First-principles data

α-cristobalite SiO2(101) with 4.9 single silanols per nm², reaction O-SiH2Me* + NH3 → O-SiHMe(NH2)* + H2 (co-reactant's ligand exchange; following O-H* + SiH3Me → O-SiH2Me* + H2; the grafted Si is bonded to one O of the surface), 1.63 nm² cell by transition-state theory on HSE06-D3(BJ)//r²SCAN+rVV10 (remark: r2SCAN+rVV10 missed its lab check on barriers; a higher saddle may lie on the way) → log10 of the reaction rate per free site (s⁻¹) from the gas phase at 1 Torr and 100 °C -7.5, log10 of the reaction rate per free site (s⁻¹) from the gas phase at 1 Torr and 200 °C -5.9, log10 of the reaction rate per free site (s⁻¹) from the gas phase at 1 Torr and 300 °C -4.8, log10 of the reaction rate per free site (s⁻¹) from the gas phase at 1 Torr and 400 °C -4.0, log10 k for the surface reaction of the adsorbed reactant (k in s⁻¹, 100 °C) -6.5, log10 k for the surface reaction of the adsorbed reactant (k in s⁻¹, 200 °C) -3.0